Formula & Symmetry & Theory & Result \\
\hline
Y2MnIr4Si3 & P-4m2 & r²SCAN & states at Fermi level with spin-orbit coupling 0.43 per eV per atom; cohesive energy with spin-orbit coupling 6.14 eV/atom \\
Fe5Sn & C2/m, No. 12 & r²SCAN & states at Fermi level with spin-orbit coupling 0.48 per eV per atom \\
Sr2Au2AsP & P-6m2, No. 187 & r²SCAN & states at Fermi level with spin-orbit coupling 0.04 per eV per atom \\
Au3Bi & Pmmn, No. 59 & r²SCAN & states at Fermi level with spin-orbit coupling 0.40 per eV per atom \\
MgAgAuZn2 & Cmcm, No. 63 & r²SCAN & states at Fermi level with spin-orbit coupling 0.29 per eV per atom \\
HfTaAl4 & F-43m, No. 216 & r²SCAN & states at Fermi level with spin-orbit coupling 0.37 per eV per atom; cohesive energy with spin-orbit coupling 5.03 eV/atom \\
NiPt4Ga & Cmmm, No. 65 & r²SCAN & states at Fermi level with spin-orbit coupling 0.64 per eV per atom \\
V2Ir2Pd & P4/mbm, No. 127 & r²SCAN & states at Fermi level with spin-orbit coupling 0.76 per eV per atom \\